Calculated properties

B3PW91 predicts that TiPt₂S₆ (R3̄) (P = 3 GPa) has a computed minimum direct band gap of 1.914 eV.